0.5 ML O(3-fold hollow)/W(110)-(2×1), C atom (in C6H18N3Ti; bonded to 3 H and N; one of 6 alike) of the adsorbed product of the step Ti(NMe2)4 → Ti(NMe2)3* + NMe2*, adsorbate coverage of 0.88 per nm² by RPBE ΔSCF on r2SCAN+rVV10 geometries (remark: not checked against measurements; the product may have lower forms) -> core-level C 1s binding-energy shift (relative to C bonded to 3 H and N in gaseous Ti(NMe2)4, a mean over 8 such atoms, after adding the adsorbate-free surface's work function) -0.67 eV
Si(100)(2×1) with 0.5 ML OH and 0.5 ML H paired on each dimer, with OH confined to one side of the row, C atom (in C16H41HfN4; bonded to 2 H, N and C; one of 8 alike) of reacted Hf(NEt2)4 (turned into C16H41HfN4 (with H from the slab, on O)), adsorbate coverage of 0.42 per nm² by HSE06 ΔSCF on r2SCAN+rVV10 geometries (remark: not checked against measurements; the surface is metastable, as it has a lower form; other products may be lower) -> core-level C 1s binding-energy shift (relative to C bonded to 2 H, N and C in gaseous Hf(NEt2)4, a mean over 8 such atoms) -0.70 eV
SiO2 on the polar faces of 4H-SiC, C atom (bonded to 4 Si at 1.86 to 1.93 Å; 2.1 Å from the defect's centre; 6.3 Å into the 4H-SiC from the interface at the Si face (0001) of 4H-SiC) at a Si vacancy (charge -2; 5.8 Å into the 4H-SiC from the interface at the Si face (0001) of 4H-SiC) in a stack by r2SCAN ΔSCF on HSE06 geometries (remark: atoms' shifts narrowly missed their lab check; one small model of the interface) -> C 1s core-level shift (CLS) referenced to the same atom in the defect-free cell -1.26 eV
amorphous SiO$_2$ bearing 4.1 OH groups per square nanometer, C atom (in a molecule with no bond to the surface; bonded to H, N and 2 C; one of 2 alike) of intact adsorbed SiH3(NiPr2), adsorbate coverage of 0.69 per nm² by PBEsol ΔSCF on r2SCAN+rVV10 geometries (remark: not checked against measurements; one small patch, and a learned potential made the glass; the surface is metastable, as it has a lower form; at best metastable, as a reacted form is lower) -> core-level C 1s binding-energy shift (relative to C bonded to H, N and 2 C in gaseous SiH3(NiPr2)) 0.09 eV
hydroxylated monoclinic HfO2(001), with 7.6 bridging OH per nm², C atom (in C3H8HfN; bonded to 2 H, N and C) of the adsorbed product of the step O-H* + (O)2Hf(NEtMe)2* → (O)3Hf(NEtMe)* + HNEtMe (earlier: Hf(NEtMe)4 binds at O-H and loses NEtMe as HNEtMe, then the grafted group loses NEtMe as HNEtMe to another O-H), coverage 0.95 per nm² by HSE06 ΔSCF on r2SCAN+rVV10 geometries (remark: not checked against measurements; the product may have lower forms) -> E$_B$(C 1s) − E$_B$(C 1s of C bonded to 2 H, N and C in gas-phase Hf(NEtMe)4) 0.01 eV
α-Al$_2$O$_3$ (0001) (hydroxylated, bridging OH: 15.3 nm⁻²), C atom (bonded to 3 H and C; one of 5 alike) of intact adsorbed Ta(OEt)5, adsorbate coverage of 0.73 per nm² by PBEsol ΔSCF on r2SCAN+rVV10 geometries (remark: not checked against measurements) -> core-level C 1s binding-energy shift (relative to C bonded to 3 H and C in gaseous Ta(OEt)5) -0.89 eV
bare Ge(100) p(2×2) surface with tilted dimers, C atom (in C6H18N3Zr; bonded to 3 H and N; C-N 1.47 Å) of the adsorbed product of the step Zr(NMe2)4 → Zr(NMe2)3* + NMe2*, adsorbate coverage of 0.78 per nm² by HSE06 ΔSCF on r2SCAN+rVV10 geometries (remark: not checked against measurements; the product may have lower forms) -> C 1s core-level shift (CLS) vs. gas-phase Zr(NMe2)4 C bonded to 3 H and N, mean of 8 alike atoms 0.00 eV
(OH + H)/Si$_{0.5}$Ge$_{0.5}$(100) (Si–OH and Ge–H on each dimer, alternate sides of the row), C atom (in CO; bonded to O, and to Si and Ge of the surface) of reacted CO (inserted into a surface Ge-Si bond), adsorbate coverage of 0.82 per nm² by PBEsol ΔSCF on r2SCAN+rVV10 geometries (remark: not checked against measurements; one random arrangement of the alloy; other products may be lower; less sure, as electrons probably drifted into a level that the hole pulls down) -> C 1s binding energy minus that of C bonded to O in gaseous CO -6.53 eV
bare β-Si3N4(0001), C atom (in C4F5; bonded to F and 2 C, and to N of the surface) of reacted octafluorocyclobutane (split into C4F5 (on N and Si) and 3 × F (on Si)), coverage 0.67 per nm² by PBEsol ΔSCF on r2SCAN+rVV10 geometries (remark: not checked against measurements; the surface is metastable, as it has a lower form; other products may be lower) -> core-level C 1s binding-energy shift (relative to C bonded to 2 F and 2 C in gaseous C4F8) -2.19 eV
clean (111)-oriented Cu$_2$O surface, C atom (bonded to 3 H and C) of intact adsorbed EtSH, adsorbate coverage of 0.81 per nm² by r2SCAN ΔSCF on r2SCAN+rVV10 geometries (remark: not checked against measurements; another termination may be more stable; the surface is metastable, as it has a lower form) -> C 1s binding energy shift relative to C bonded to 3 H and C in gas-phase ethanethiol -0.45 eV, initial-state part of the C 1s shift (relative to C bonded to 3 H and C in gaseous EtSH) 1.17 eV, final-state (screening) part of the C 1s shift (relative to C bonded to 3 H and C in gaseous EtSH) -1.62 eV
bare cubic TaN(100), distorted, C atom (bonded to 3 H and O) of intact adsorbed SiMe3(OMe), coverage 0.65 per nm² by r2SCAN ΔSCF on r2SCAN+rVV10 geometries (remark: not checked against measurements; the thin slab distorts; the surface is metastable, as it has a lower form; the slab is probably too thin, so it may be 0.4 eV off; at best metastable, as a reacted form is lower) -> core-level C 1s binding-energy shift (relative to C bonded to 3 H and O in gaseous SiMe3(OMe), after adding the adsorbate-free surface's work function) -1.21 eV, initial-state part of the C 1s shift (relative to C bonded to 3 H and O in gaseous SiMe3(OMe), after adding the adsorbate-free surface's work function) 1.24 eV, final-state (screening) part of the C 1s shift (relative to C bonded to 3 H and O in gaseous SiMe3(OMe), after adding the adsorbate-free surface's work function) -2.45 eV
Ru(0001) surface with a 1/4 ML p(2×2) oxygen adlayer in hcp hollow sites, C atom (bonded to 2 H, C and Zn; C-C 1.53 Å, C-Zn 1.97 Å) of intact adsorbed ZnEt2, adsorbate coverage of 0.57 per nm² by r2SCAN ΔSCF on r2SCAN+rVV10 geometries (remark: not checked against measurements; at best metastable, as a reacted form is lower) -> core-level C 1s binding-energy shift (relative to C bonded to 2 H, C and Zn in gaseous ZnEt2, after adding the adsorbate-free surface's work function) -1.21 eV, initial-state part of the C 1s shift (relative to C bonded to 2 H, C and Zn in gaseous ZnEt2, after adding the adsorbate-free surface's work function) 1.45 eV, final-state (screening) part of the C 1s shift (relative to C bonded to 2 H, C and Zn in gaseous ZnEt2, after adding the adsorbate-free surface's work function) -2.66 eV
clean wz-ZnO(10-10) surface, C atom (in C4H12NSi; bonded to 2 H, N and C; one of 2 alike) of the adsorbed product of the step SiH2(NEt2)2 → SiH2(NEt2)* + NEt2*, adsorbate coverage of 0.75 per nm² by HSE06 ΔSCF on r2SCAN+rVV10 geometries (remark: not checked against measurements; the product may have lower forms) -> ΔE$_B$ C 1s (ref. C bonded to 2 H, N and C in gaseous BDEAS) 0.26 eV
bare InAs(110), C atom (in C6H14N; bonded to 3 H and C; one of 4 alike) of the adsorbed product of the step SiH3(NiPr2) → SiH3* + NiPr2*, coverage 0.64 per nm² by PBEsol ΔSCF on r2SCAN+rVV10 geometries (remark: not checked against measurements; the product may have lower forms) -> C 1s core-level shift with respect to C bound to 3 H and another C in gaseous SiH$_3$(NiPr$_2$) -1.51 eV